DFT results

MS0 gives Cs3 P1 S3 in R3m, No. 160 (remark: doubtful) a hole effective mass (harmonic mean over directions) of 2.609 m₀.
TASK gives Ag1 Cu2 Fr1 Te2 in C2/m, No. 12 a hole effective mass (harmonic mean over directions) of 0.606 m₀.
GGA-PBEsol predicts that As2 Ca1 K2 Mg1 in P-4m2, No. 115 (remark: doubtful) has a hole effective mass (harmonic mean over directions) of 2.118 m₀.
r²SCAN gives Cs2 F5 O1 V1 in I4mm, No. 107 (remark: doubtful) a hole effective mass (harmonic mean over directions) of 7.071 m₀.
MGGAC gives Rb1 Te1 Tl1 in R3m, No. 160 a hole effective mass (harmonic mean over directions) of 0.819 m₀.
mBEEF predicts that Al1 Nb1 O4 in F-43m, No. 216 (remark: doubtful) has a hole effective mass (harmonic mean over directions) of 2.340 m₀.
N12 gives Au1 Ba2 Cl1 O2 in R-3m, No. 166 (remark: doubtful) a hole effective mass (harmonic mean over directions) of 4.761 m₀.
WC gives Ca1 Cd2 Cs2 Te4 in C2/m, No. 12 a hole effective mass (harmonic mean over directions) of 0.457 m₀.